gas-phase reaction CH3CH2C(O)CHCHCCH → CH2C(O)CHCHCCH + CH3
functional: r²SCAN+rVV10//PBE0-D3(BJ)
remark: not checked against measurements
reaction enthalpy at 298 K: 316.5 kJ/mol

gas-phase reaction Si(CH3)3(N(C(CH3)(NCH3))(CH3)) → Si(CH3)3(NC(CH3)(NCH3)) + CH3
functional: CCSD(T)//PBE0-D3(BJ)
remark: not checked against measurements; a species has a lower, rearranged form
reaction enthalpy at 298 K: 334.7 kJ/mol

gas-phase reaction CH3NC(CH3)NCO → CH3C(N)NCO + CH3
functional: CCSD(T)//PBE0-D3(BJ)
remark: not checked against measurements
reaction enthalpy at 298 K: 330.2 kJ/mol

the gas-phase reaction AlMe2(O2CH) → AlHMe2 + CO2
functional: PBE0-D3(BJ)
remark: not checked against measurements
reaction enthalpy at 298 K: 186.7 kJ/mol
reaction entropy at 298 K and 1 bar: 160 J/(mol K)

the gas-phase reaction Ir(hfac)(CO)2 → Ir(CF3)(CO)2 + CF3C(O)CHCO, hfac: hexafluoroacetylacetonate
functional: PBE0-D3(BJ)
remark: not checked against measurements
reaction enthalpy at 298 K: 293.7 kJ/mol
reaction entropy at 298 K and 1 bar: 232 J/(mol K)

homogeneous gas-phase protolytic reaction between TaF5 and CH3OH producing Ta(CH3O)F4 and HF
functional: PBE0-D3(BJ)//ωB97X-D3(BJ)
remark: the same calculation in ωB97M-V missed its lab check on transition metals' reaction enthalpies
reaction enthalpy at 298 K: 6.3 kJ/mol

exchange reaction MoBr4(g) + AlH3(g) → MoHBr3(g) + AlH2Br(g)
functional: PW6B95-D3(BJ)//ωB97X-D3(BJ)
remark: not checked against measurements
reaction enthalpy at 298 K: -37.5 kJ/mol

gas-phase reaction Hf(N(CH3)2)4 → Hf(N(CH3)2)3(CH3N) + CH3
functional: r²SCAN+rVV10//PBE0-D3(BJ)
remark: not checked against measurements
reaction enthalpy at 298 K: 305.4 kJ/mol

gas-phase reaction Rh(MeCp)(chd) → Rh(cyclo[CH2CHCHCHCHCH])(MeCp) + H, chd: 1,3-cyclohexadiene
functional: optB88-vdW//PBE0-D3(BJ)
remark: not checked against measurements
reaction enthalpy at 298 K: 332.7 kJ/mol

gas-phase reaction Ti(NEt2)4 + NH3 → Ti(NH2)(NEt2)3 + HNEt2
functional: ωB97M-V//PBE0-D3(BJ)
remark: not checked against measurements
reaction enthalpy at 298 K: -1.0 kJ/mol
Gibbs energy of reaction at 298 K and 1 bar: -16 kJ/mol
Gibbs energy of reaction at 500 K and 1 bar: -28 kJ/mol
Gibbs energy of reaction at 700 K and 1 bar: -40 kJ/mol

gas-phase reaction PH2(NHMe) → PH + MeNH2
functional: PBE0-D3(BJ)
remark: not checked against measurements
reaction enthalpy at 298 K: 207.5 kJ/mol
reaction entropy at 298 K and 1 bar: 143 J/(mol K)

exchange reaction PtCl2(CO)2(g) + AlI3(g) → PtClI(CO)2(g) + AlClI2(g)
functional: CCSD(T)//ωB97X-D3(BJ)
remark: not checked against measurements
reaction enthalpy at 298 K: -51.1 kJ/mol

homogeneous gas-phase protolytic reaction between WCl5 and CH3OH producing W(CH3O)Cl4 and HCl
functional: r²SCAN-D4//ωB97X-D3(BJ)
remark: the same calculation in ωB97M-V missed its lab check on transition metals' reaction enthalpies; strong spin-orbit coupling is left out
reaction enthalpy at 298 K: -42.3 kJ/mol

gas-phase reaction Mo(MeCp)(CO)2(NO) + H2 → MoH(CO)2(NO) + MeCpH
functional: r²SCAN-D4//PBE0-D3(BJ)
remark: not checked against measurements
reaction enthalpy at 298 K: 308.0 kJ/mol

gas-phase reaction Ga(dmap)3 + H2O → Ga(OH)(dmap)2 + Hdmap, dmap: 1-dimethylamino-2-propoxo
functional: PBE0-D3(BJ)
remark: not checked against measurements
reaction enthalpy at 298 K: -2.1 kJ/mol
reaction entropy at 298 K and 1 bar: 59 J/(mol K)

gas-phase reaction IrF5 + SiH4 → IrHF4 + SiH3F
functional: ωB97M-V//PBE0-D3(BJ)
remark: not checked against measurements; spin-orbit coupling is treated only roughly; a ground state's spin is unsure
reaction enthalpy at 298 K: -278.3 kJ/mol
Gibbs energy of reaction at 298 K and 1 bar: -280 kJ/mol
Gibbs energy of reaction at 500 K and 1 bar: -282 kJ/mol
Gibbs energy of reaction at 700 K and 1 bar: -284 kJ/mol